At the rev-vdW-DF2 level, the point defect Ni_Zr^{×} in Ni4CrZr in F-43m, No. 216 (24-atom cell) (remark: not the ground state) shows a density of states within about 0.4 eV of the Fermi energy of 1.249 states/eV per atom, a near-E_F spin polarization of 11.41 %, a cell spin magnetic moment of 18.77 Bohr magnetons and a largest atomic spin magnetic moment of 3.095 Bohr magnetons.
At the HSE06 level, a neutral Ni-on-Ir antisite in NbIrNi4 in F-43m (24-atom cell, from the pure elements) (remark: doubtful: it includes the strain energy of another functional's geometry) shows an E_form of 0.69 eV.
At the vdW-DF3-opt2 level, an AgAuTa(110) slab in P4/nmm, No. 129 (8.1 Å film) (remark: doubtful: it includes the strain energy of another functional's geometry) shows a specific surface energy of 1.87 J m-2.
At the r2SCAN level, YLaP2 in R-3m, No. 166 shows an a-axis length of 4.156 angstrom and a unit-cell edge length c of 20.36 angstrom.
At the r2SCAN level, a TlCsF2(010) slab in C2/m, No. 12 (8.3 Å film) shows a specific surface energy of 0.16 J m-2.
At the PBEsol level, the point defect V_Y^{×} (site 2 of 2) in ordered YTe0.5Se0.5 in R3m, No. 160 (28-atom cell) shows a density of states within about 0.4 eV of the Fermi energy of 0.353 states/eV per atom.
According to BLYP, a Ni2Cr(001) slab in I4/mmm, No. 139 (10.7 Å film) has an E_vac − E_F of 4.18 eV.
According to vdW-DF3-opt1, a MoTa(100) slab in P4/nmm, No. 129 (6.4 Å film) has an E_vac − E_F of 4.17 eV.
At the BEEF-vdW level, the point defect Pb_In (site 3 of 5) in SnIn12Ca3 in P4/mmm, No. 123 (1 in 24) (remark: doubtful: it includes the strain energy of another functional's geometry) shows a substitutional energy of 0.04 eV.
At the HSE06 level, the point defect H_i^{×} in Ga4InCuSe8 in P-42m, No. 111 (28-atom cell) shows a calculated max. energy gap near E_F of 1.158 eV and a calculated occupied-unoccupied gap of 0.000 eV.
At the PET-OMAD-S+D3(BJ) (machine-learned potential) level, SnAuAgS2Te in Cc, No. 9 shows a volume of 24.3 A^3/atom.
According to PBEsol, Rh3Mo2Mg in P4/mmm, No. 123 has a volume of 14.4 A^3/atom.